First-principles data

DFT (PBE) gives a sheet of GeSe (+3% biaxial strain in its plane) an energy relative to the unstrained cell of 10.38 meV/atom and a mean in-plane stress, positive in tension of 1.168 N/m.
DFT (PBE) gives orthorhombic ScBa2TaO6 in Pmm2, no. 25 (remark: without LO-TO splitting) a highest zone-center phonon frequency of 723 cm-1.